Computed values

According to DFT (PBE), Al2NP (11-20) (P3m1) (3.5 Å slab) has a surface energy of 0.3 J/m2.
At the DFT-LDA level, tetragonal hafnium dioxide (100) (14.1 Å slab) shows a surface energy of 1.5 J/m2.
At the PBEsol+D3(BJ) level, Cd2AsCl (11-20) (P3m1) (6.7 Å slab) (remark: doubtful: it includes the strain energy of another functional's geometry) shows a surface energy of 0.4 J/m2.
According to r2SCAN meta-GGA, Pt2Mo-type VNi2 (001) (Immm) (11.1 Å slab) (remark: doubtful: it includes the strain energy of another functional's geometry) has a surface energy of 3.0 J/m2.
According to r2SCAN+D3(BJ)-ATM, pyrite iridium(IV) oxide (110) (5.2 Å slab) (remark: doubtful: the cells may differ in a second way, such as a distortion that only some of them made, so their differences needn't come from the stated change) has a surface energy of 2.4 J/m2.
At the PET-MAD-S 1.6 (machine-learned potential) level, ZnSnAsSb (11-20) (R3m) (8.5 Å slab) shows a surface energy of 0.6 J/m2.
According to DFT (PBEsol), ordered Hf0.5Ti0.5N (110) (P4/mmm) (4.3 Å slab) (remark: doubtful: it includes the strain energy of another functional's geometry) has a surface energy of 1.6 J/m2.
At the EAM (force field) level, the (0001) surface of hcp Ru (P63/mmc) (8.5 Å film) shows a surface energy of 3.0 J/m2.
According to SevenNet-0 (machine-learned potential), YScInN3 (110) (I4mm) (9.5 Å slab) has a surface energy of 0.8 J/m2.
According to DFT (PBE), w-aluminium nitride (10-10) (13.5 Å slab) (remark: doubtful: it includes the strain energy of another functional's geometry) has a surface energy of 2.2 J/m2.
According to DFT (PBE), NiCuAl (110) (F-43m) (7.9 Å slab) has a surface energy of 1.2 J/m2.
At the MACE-MPA-0 (machine-learned potential) level, PtAuIn4 (11-20) (R-3m) (7.0 Å slab) shows a surface energy of 0.6 J/m2.
According to MEAM (force field), Fe3Ni (110) (Fm-3m) (4.0 Å slab) has a surface energy of 2.2 J/m2.
At the r2SCAN meta-GGA level, In2GaAs3 (11-20) (P3m1) (8.5 Å slab) shows a surface energy of 0.6 J/m2.
At the DFT (PBEsol) level, Cu3Au-type LiAu3 (111) (4.6 Å slab) shows a surface energy of 0.9 J/m2.
According to PET-MAD-S 1.6 (machine-learned potential), B1 cadmium(II) sulfide (110) (9.5 Å slab) has a surface energy of 0.8 J/m2.
According to PBE+D3, ordered In0.5Ga0.5N (010) (Pmc2_1) (11.7 Å slab) (remark: doubtful: it includes the strain energy of another functional's geometry) has a surface energy of 1.7 J/m2.
According to r2SCAN meta-GGA, wurtzite mercury(II) telluride (10-10) (16.0 Å slab) (remark: doubtful: it includes the strain energy of another functional's geometry) has a surface energy of 0.1 J/m2.
At the DFT-LDA level, the (110) surface of TiNbRu2 (P4/mmm) (6.5 Å film) (remark: doubtful: it includes the strain energy of another functional's geometry) shows a surface energy of 2.7 J/m2.
According to DFT-LDA, γ-copper monobromide (110) (F-43m) (8.1 Å slab) (remark: doubtful: this method may have relaxed the cell to another structure than the given one) has a surface energy of 0.2 J/m2.
At the DFT (PBEsol) level, the (10-10) surface of wurtzite ZnSe (P63mc) (10.5 Å film) (remark: doubtful: it includes the strain energy of another functional's geometry) shows a surface energy of 0.4 J/m2. Measurements on ZnSe (F-43m) find a surface energy of 0.6 J/m² ((110) face, fracture energy, fracture experiments).
At the DFT (PBEsol) level, the (11-20) surface of Sn2SSe (R-3m) (6.2 Å film) shows a surface energy of 0.6 J/m2.
According to DFT-LDA, ordered GeS0.2Te0.8 (010) (Cm) (6.1 Å slab) has a surface energy of 0.5 J/m2.
At the DFT (PBE) level, dicopper oxide (111) (Pn-3m) (7.3 Å slab) (remark: doubtful: it includes the strain energy of another functional's geometry) shows a surface energy of 0.7 J/m2.
According to DFT (PBEsol), CuPt-type In0.5Ga0.5P (11-20) (4.0 Å slab) has a surface energy of 0.6 J/m2.
According to DFT-LDA, ZrTiPt2Si2 (100) (Pmn2_1) (5.8 Å slab) (remark: doubtful: it includes the strain energy of another functional's geometry) has a surface energy of 2.7 J/m2.
According to DFT (PBEsol), Ge5SSe2Te2 (010) (Cm) (8.0 Å slab) has a surface energy of 0.3 J/m2.
According to PET-MAD-S 1.6+D3(BJ) (machine-learned potential), zinc silicon nitride (11-20) (P3m1) (6.1 Å slab) has a surface energy of 1.5 J/m2.
According to MACE-MPA-0 (machine-learned potential), ordered Hf0.5Zr0.5N (11-20) (P-6m2) (9.5 Å slab) has a surface energy of 2.2 J/m2.
According to BLYP, ordered Zr0.5Ti0.5Si (010) (Pmc2_1) (10.3 Å slab) (remark: doubtful: it includes the strain energy of another functional's geometry) has a surface energy of 1.7 J/m2.
According to DFT (PBEsol), the (111) surface of AuCu3-type ScIn3 (Pm-3m) (7.7 Å film) has a surface energy of 0.8 J/m2.
According to PET-OMat-S (machine-learned potential), ordered Hg0.5Zn0.5S (11-20) (P3m1) (5.9 Å slab) has a surface energy of 0.2 J/m2.